{"compound": "Mo3P", "space_group": "I-42m", "system": "-0.75% uniaxial strain along [001]", "method": "DFT-PBEsol", "strain averaged over the two transverse directions [%]": 0.236}
{"compound": "CoNi3Ge2Si2", "space_group": "P4mm", "system": "-1.6% uniaxial strain along [001]", "method": "DFT-PBEsol", "strain averaged over the two transverse directions [%]": 0.533}
{"compound": "Al₄CoNiRu₂", "space_group": "R3̄m", "system": "+2.4% uniaxial strain along [0001]", "method": "DFT-PBE", "strain averaged over the two transverse directions [%]": -0.555}
{"compound": "wurtzite ClCu", "space_group": "P6₃mc", "system": "+2% uniaxial strain along [1-100]", "method": "DFT-PBE", "strain averaged over the two transverse directions [%]": -0.765}
{"compound": "ordered AlP₀.₅As₀.₅", "space_group": "R3m", "system": "+1.5% uniaxial strain along [11-20]", "method": "DFT-PBE", "strain averaged over the two transverse directions [%]": -0.370}
{"compound": "N₂VW", "space_group": "P6₃/mmc", "system": "+3.6% uniaxial strain along [11-20]", "method": "DFT-PBE", "strain averaged over the two transverse directions [%]": -0.673}
{"compound": "C₅PtSi₅Sn", "space_group": "P3m1", "system": "+1.6% uniaxial strain along [1-100]", "method": "DFT-PBEsol", "strain averaged over the two transverse directions [%]": -0.322}
{"compound": "Hf2Ti3N5", "space_group": "R-3m", "system": "+1% uniaxial strain along [0001]", "method": "DFT-PBEsol", "strain averaged over the two transverse directions [%]": -0.278}
{"compound": "Hf3ZrO8", "space_group": "I-42m", "system": "+3% uniaxial strain along [001]", "method": "DFT-PBEsol", "strain averaged over the two transverse directions [%]": -0.320}
{"compound": "ordered Mg₀.₅Zn₀.₅Si₀.₅Ge₀.₅O₃", "space_group": "R3", "system": "+0.5% uniaxial strain along [0001]", "method": "DFT-PBE", "strain averaged over the two transverse directions [%]": -0.072}
{"compound": "ScHf3Al12", "space_group": "P4mm", "system": "-3% uniaxial strain along [001]", "method": "DFT-PBE", "strain averaged over the two transverse directions [%]": 0.599}
{"compound": "ordered Ge₁.₅Si₁.₅N₄", "space_group": "P6̄", "system": "+1% uniaxial strain along [0001]", "method": "DFT-PBEsol", "strain averaged over the two transverse directions [%]": -0.199}
{"compound": "1T-VTe2", "space_group": "P-3m1", "system": "+2% uniaxial strain along [0001]", "method": "PBE+D3(BJ)", "strain averaged over the two transverse directions [%]": -0.437}
{"compound": "tetragonal perovskite O₃RuSr", "space_group": "I4/mcm", "system": "+1.2% uniaxial strain along [110]", "method": "DFT (LDA)", "strain averaged over the two transverse directions [%]": -0.400}
{"compound": "InGaAsSb", "space_group": "R3m", "system": "-1% uniaxial strain along [0001]", "method": "DFT-PBEsol", "strain averaged over the two transverse directions [%]": 0.274}
{"compound": "InGa3P4", "space_group": "R3m", "system": "+1.2% uniaxial strain along [1-100]", "method": "DFT-PBE", "strain averaged over the two transverse directions [%]": -0.267}
{"compound": "In2BAs3", "space_group": "P3m1", "system": "+0.5% uniaxial strain along [0001]", "method": "DFT-PBEsol", "strain averaged over the two transverse directions [%]": -0.148}
{"compound": "Pt₂SnTe₆", "space_group": "P3̄m1", "system": "-1.6% uniaxial strain along [0001]", "method": "PBE+D3(BJ)", "strain averaged over the two transverse directions [%]": 0.438}
{"compound": "BaOPbS", "space_group": "R3m", "system": "-2% uniaxial strain along [0001]", "method": "DFT-PBE", "strain averaged over the two transverse directions [%]": 0.561}
{"compound": "NbO₆Pb₂Zr", "space_group": "P4/mmm", "system": "+2% uniaxial strain along [001]", "method": "DFT-PBEsol", "strain averaged over the two transverse directions [%]": -0.463}
{"compound": "ordered GaTe₀.₅Se₀.₅", "space_group": "P3̄m1", "system": "-1.5% uniaxial strain along [1-100]", "method": "PBE+D3(BJ)", "strain averaged over the two transverse directions [%]": 0.341}
{"compound": "Fe₂MnNi₈Pd", "space_group": "P4mm", "system": "-0.75% uniaxial strain along [001]", "method": "DFT-PBE", "strain averaged over the two transverse directions [%]": 0.279}
{"compound": "ordered Mg₀.₂Zn₀.₈S", "space_group": "R3m", "system": "-3.6% uniaxial strain along [11-20]", "method": "DFT-r2SCAN", "strain averaged over the two transverse directions [%]": 1.021}
{"compound": "wurtzite MgTe", "space_group": "P63mc", "system": "+1% uniaxial strain along [1-100]", "method": "DFT-PBEsol", "strain averaged over the two transverse directions [%]": -0.357}